Formula	Space group	Case	Method	Remark	Result
wurtzite cadmium selenide	-	boron-on-selenium substitution (B_{Se})	r2SCAN+rVV10 with HSE06 band edges	a further charge may be stable	upper limit of the stable charge-state range 3 e; lowest stable net charge -1 e
CHCHCCHC(ads) on Ni(111)	-	-	RPBE//rev-vdW-DF2	the same calculation in rev-vdW-DF2 missed its lab check	formation energy relative to CH4(g) and H2(g) 7.59 eV
pair of bare W(110) and, as its reference, amorphous SiO2 with 4.1 OH/nm²	-	initial uptake of (cyclopentadienyl)tris(dimethylamido)hafnium after the inhibitor isopropanol (100 Pa; a full layer wherever it stays), precursor partial pressure 10 Pa	transition-state theory on rev-vdW-DF2//r2SCAN+rVV10 (no better than guessing on published processes)	this method missed its lab check on sticking probabilities; first steps on ideal surfaces, not a film's selectivity; one patch of a glass that a learned potential made; the slab has a lower form; this approach missed its lab check on selectivity; uptake on SiO2 is rough; uptake on W(110) is rough	lg of the substrate-to-substrate uptake rate ratio, W(110) divided by SiO2, T = 150 °C -26.4; lg of the substrate-to-substrate uptake rate ratio, W(110) divided by SiO2, T = 250 °C -23.5; lg of the substrate-to-substrate uptake rate ratio, W(110) divided by SiO2, T = 350 °C -21.4
wurtzite Al0.75Sc0.25N with Y on 16.7% of the cation sites	-	stress-free, one quasi-random Al28Sc12Y8N48 cell	DFT-PBEsol	-	κ_⊥ (static, perpendicular to c, fixed strain) 10.87; c-axis static dielectric constant, strain-clamped 15.45
bare TiN(100)	-	reaction Ru(EtCp)2 → C14H17Ru* + H* (by C-H scission, on the surface's metal atoms; Ru(EtCp)2 = bis(ethylcyclopentadienyl)ruthenium) at a full inhibitor layer of N,N-dimethylaniline (bound by PhNMe2 → C8H10N* + ½ H2; 2.2 per nm²), less one molecule per cell,, 1.78 nm² cell	optB88-vdW//r2SCAN+rVV10	not checked against measurements; its electronic state is in doubt	energy change of reaction from isolated reactants to adsorbed products 0.45 eV
gas-phase dissociative ionization e⁻ + Al(vinyl)Cl → AlCl⁺ + C2H3 + 2 e⁻	-	-	CCSD(T)//ωB97X-D3(BJ)	not checked against measurements	thermochemical reaction threshold ΔE(0 K) 11.02 eV
GaAs(110) (clean surface)	-	surface Ga atom (bonded to 3 As, and to N of the adsorbate; 0.1 Å below the adsorbate-free surface's top heavy atom; one of 2 alike) beside the adsorbed product of the step Hf(NMe2)4 → Hf(NMe2)3* + NMe2*, adsorbate coverage of 0.74 per nm²	HSE06 ΔSCF on r2SCAN+rVV10 geometries	its lab check passed, but had no case like this; its calibration, in a metal, may not carry over; the product may have lower forms	binding energy E_b of the gallium 2p3/2 level with respect to the vacuum level of the surface without adsorbates (calibrated to one measured line) 1121.62 eV
NH3 adsorbed on Al/Ni-terminated NiAl(110)	-	-	detailed balance with unit sticking on optB88-vdW//rev-vdW-DF2	the same calculation in rev-vdW-DF2 missed its lab check on binding energies	log10 of the desorption rate constant in s⁻¹ at 200 °C 6.6; log10 of the desorption rate constant in s⁻¹ at 300 °C 8.0; log10 of the desorption rate constant in s⁻¹ at 400 °C 9.0
single Mo atom on freestanding pristine monolayer PtS2 in the 1T phase	-	-	rev-vdW-DF2 on r2SCAN+rVV10 geometries	not checked against measurements	E_b for penetration through the sheet, from the most stable site 2.10 eV
amorphous SiO2 after drying, with 1.4 free OH/nm² and exposed, strained Si centers	-	C atom (in C3H5O2; bonded to 3 H and C) of reacted EtCOOH (split into C3H5O2 (on Si) and H (on O)), adsorbate coverage of 0.69 per nm²	HSE06 ΔSCF on r2SCAN+rVV10 geometries	its lab check passed, but had no case like this; one small patch, and a learned potential made the glass; the surface is metastable, as it has a lower form; other products may be lower	binding energy E_b of the carbon 1s level with respect to the vacuum level of the surface without adsorbates (calibrated to one measured line) 291.22 eV
the aqueous cleavage of the Si-N bond of Si(NHSiH3)(OSiH3)(OH)-NHSiH3 (a cluster model of silicon oxynitride) by acid hydrolysis with H3O⁺	-	3 further explicit waters, etchant at 1 mol/L, associative path	LC-ωPBE-D3(BJ)/SMD//B3LYP-D4	this method missed its lab check; ωB97M-V's Si-N barriers are far below those from measured etch rates	Gibbs free energy of activation ΔG‡ at 25 °C for the greatest climb from the reactants or any previously reached minimum 51.1 kJ mol⁻¹; log10 k (Eyring, per bond, k in s⁻¹, 25 °C, 1 M etchant) 3.8
gas-phase dissociative electron attachment e⁻ + BMe(OtBu) → BMe + OtBu⁻	-	-	r2SCAN-D4//ωB97X-D3(BJ)	not checked against measurements	thermochemical reaction threshold ΔE(0 K) 3.25 eV
amorphous InGaZnO_x (In/Ga/Zn molar ratio 2/1/1)	-	In atom (neighbours O at 2.10, 2.13, 2.17, 2.17 and 2.19 Å; nearest metal In at 3.16 Å; 2.13 Å from the defect) at an O vacancy (charge +1; the missing O was bonded to 3 In; nearest metals In at 1.8 Å, In at 2.1 Å, In at 2.3 Å, In at 3.1 Å and Ga at 3.3 Å)	LAK on r2SCAN geometries	a learned potential made the glass; it may ionize in a larger cell; this form is never the stable one in HSE06	s-projected atomic spin population (PAW sphere) 0.022 electrons; spin-up minus spin-down p occupancy of the atom's PAW sphere 0.017 electrons; d spin density integrated over the atom's PAW sphere 0.008 electrons
Cd on free-standing 1L h-BN with an H-passivated single-ring hexavacancy, one H on each of its 6 edge atoms	-	-	r2SCAN+rVV10	not checked against measurements	penetration barrier through the sheet from the landing site 1.87 eV
the gas-phase protolysis GaF3 + HCOOH → Ga(HCOO)F2 + HF	-	-	PW6B95-D3(BJ)//ωB97X-D3(BJ)	-	heat of reaction ΔH at 298 K -48.7 kJ mol⁻¹
the gas-phase dissociative ionization e⁻ + CH2FCH2F → CH2FCHF⁺ + H + 2 e⁻	-	parent molecule: 1,2-difluoroethane	ωB97M-V//ωB97X-D3(BJ)	-	thermochemical reaction threshold ΔE(0 K) 12.58 eV
SiHI_ad → SiI_ad + H_ad on IrSi (011) (Si-terminated, axes b < a < c)	-	-	RPBE//rev-vdW-DF2	not checked against measurements; an adsorbate has partly split	reaction energy with each species adsorbed separately 0.21 eV
clean (100) surface of silicon with p(2×2) ordering of buckled dimers	-	C atom (in C6H7; bonded to H and 2 C; one of 4 alike) of reacted Pt(MeCp)Me3 (split into C8H13Pt (on Si) and CH3 (on Si)), adsorbate coverage of 0.85 per nm²	PBEsol ΔSCF on r2SCAN+rVV10 geometries	its lab check passed, but had no case like this; other products may be lower; less sure, as electrons probably drifted into a level that the hole pulls down	binding energy E_b of the carbon 1s level with respect to the vacuum level of the surface without adsorbates (calibrated to one measured line) 289.34 eV
C (carbon)	Fd-3m	substitutional mercury (Hg_{C}), spin magnetic moments of 2 and 1 μB in charge states 0 and -1, respectively	DFT-HSE06	the spin is unsure	E(0/−) - E_VBM 2.74 eV; E_CBM - E(0/−) 2.56 eV
reaction 3/4 Mo3Si(s) + MoI4(g) → 1/4 Mo5Si3(s) + 2 MoI2(s)	-	-	optB88-vdW//rev-vdW-DF2	this method missed its lab check, putting depositions too far uphill	ΔE_elec of reaction -2.72 eV; Gibbs free energy of reaction at 200 °C and 1 bar partial pressure of each gas -1.53 eV; Gibbs free energy of reaction at 300 °C and 1 bar partial pressure of each gas -1.30 eV; Gibbs free energy of reaction at 400 °C and 1 bar partial pressure of each gas -1.07 eV
AlSb	F-43m	H on Sb's site	DFT-HSE06	-	closest hydrogen–aluminum distance, charge state +2 1.63 Å; displacement of H from the lattice site in charge state +2 0.90 Å; closest hydrogen–aluminum distance, charge state 0 1.61 Å; displacement of H from the lattice site in charge state 0 1.15 Å; closest hydrogen–aluminum distance, charge state -2 1.68 Å; displacement of H from the lattice site in charge state -2 1.35 Å
the aqueous cleavage of the Si-Ge bond of SiH(SiH3)2-GeH3 (a cluster model of SiGe) by HF	-	3 further explicit waters, etchant at 1 mol/L, associative path	ωB97M-V/C-PCM//B3LYP-D4	this method missed its lab check	Gibbs free energy of association of the separated reactants into the reactant complex at 25 °C 44.5 kJ mol⁻¹; free energy of intermediate 1 (adduct) at 25 °C with respect to the separated reactants 92.3 kJ mol⁻¹; Gibbs free energy of the second intermediate (bond cleaved, new group on the central atom) relative to the separated reactants at 25 °C 123.6 kJ mol⁻¹; ΔG(separated reactants → product complex) at 25 °C -26.7 kJ mol⁻¹
Rh	Fm-3m	free-standing 1.14 nm thick (100) film, 6 atomic layers, with 6.9 N atoms/nm² adsorbed in an ordered layer on the top face, 300 K, current along [001]	DFT-r2SCAN	not checked against measurements	width-normalized ballistic conductance 22.8 G₀/nm; ballistic Landauer conductance per cross-sectional area G/A 1.55 ×10¹⁵ S/m²; specific ballistic conductance (G/A) divided by its bulk value 0.652; bulk-normalized conductivity (CRTA, same τ as bulk) 0.379; ballistic conductance relative to the clean film along the same crystal direction 0.822
bare a-InGaZnO4	-	I atom (bonded to Si, and to Ga of the surface) of intact adsorbed SiH2I2, adsorbate coverage of 0.86 per nm²	HSE06 ΔSCF on r2SCAN+rVV10 geometries	not checked against measurements; one small patch, and a learned potential made the glass; at best metastable, as a reacted form is lower	I 3d5/2 core-electron binding energy shift (ΔCEBE) relative to I bound to Si in an isolated SiH2I2 molecule -1.10 eV
Hf0.25Zr0.75O2 (polar orthorhombic Pca2₁) doped with Gd on 12.5% of the cation sublattice and charge-balanced by vacancies on 3.12% of O sites	-	cell and ions relaxed to zero stress, single Zr21Hf7Gd4O62 SQS cell	r2SCAN+rVV10	the polar phase is strongly distorted; a more distorted form of the stress-free polar phase is lower	average transverse effective charge Z*_T of Gd 4.05 e; average transverse effective charge Z*_T of Zr 5.32 e; average transverse effective charge Z*_T of Hf 5.17 e; average transverse effective charge Z*_T of O -2.65 e
the gas-phase dissociation WOCl4(OMe2)⁺ → WOCl4⁺ + Me2O	-	-	ωB97M-V//ωB97X-D3(BJ)	not checked against measurements	dissociation energy (T = 0 K) 1.34 eV
B1 Pt2	P63/mmc	geometry optimized at the r²SCAN level	DFT-r2SCAN	the lattice has imaginary phonons at 295 K in one or more functionals	ballistic-limit conductance per cross-sectional area, current crossing the (0001) plane 0.733 ×10¹⁵ S/m²; ballistic-limit conductance per cross-sectional area, current crossing the (10-10) plane 0.868 ×10¹⁵ S/m²; ballistic-limit conductance per cross-sectional area, current crossing the (11-20) plane 0.900 ×10¹⁵ S/m²; ballistic-limit conductance per cross-sectional area, current crossing the (10-11) plane 0.871 ×10¹⁵ S/m²
rutile stannic oxide	P42/mnm	carbon-on-tin substitution (C_{Sn}), optimal growth conditions for doping, C at -1.89 eV and Sn at -3.41 eV on a chemical-potential scale where the pure elements are 0	r2SCAN with HSE06 band edges	not checked against measurements	formation energy E_f of the defect with charge +1 for a Fermi level at the top of the valence band 2.94 eV; formation energy E_f of the defect with charge 0 for a Fermi level at the top of the valence band 4.25 eV; formation energy with the Fermi level at midgap 4.25 eV
dissociative electron capture by gaseous CoCl(CO) to form the CoCl⁻ anion and neutral CO	-	-	ωB97M-V//ωB97X-D3(BJ)	not checked against measurements	thermochemical reaction threshold ΔE(0 K) 0.21 eV
clean, distorted cubic TaN(100) surface	-	N atom (in C6H15NSi; bonded to 2 C and Si, and to Ta of the surface) of reacted SiH3(NiPr2) (split into C6H16NSi (on N and Ta) and H (on Ta)), adsorbate coverage of 0.65 per nm²	RPBE ΔSCF on r2SCAN+rVV10 geometries	not checked against measurements; the thin slab distorts; the surface is metastable, as it has a lower form; the slab is probably too thin, so it may be 0.4 eV off; other products may be lower	vacuum-referenced N 1s BE shift (adsorbate-free substrate's work function added) from the gas-phase SiH3(NiPr2) value for N with bonds to 2 C and Si -1.31 eV
Ru	P63/mmc	free-standing 0.7 nm thick (10-10) film, 6 atomic layers, both faces Ru-terminated and cut 0.78 Å above the next layer	PBEsol + non-self-consistent spin-orbit coupling on rescaled r2SCAN geometries	functionals differ widely on its moments	electronic density of states at the Fermi energy, N(E_F) 1.63 states/(eV atom)
non-crystalline AlF3	-	reaction Al(C2H5)* + F* + Zn(C2H5)2(g) → Al(C2H5)2* + ZnF(C2H5)(g) at a top Al atom (originally bonded to 5 F), A = 1.39 nm² per surface cell	RPBE//r2SCAN+rVV10	not checked against measurements; a state may be metastable; one site of one small amorphous model	reaction energy of the ligand uptake step 1.83 eV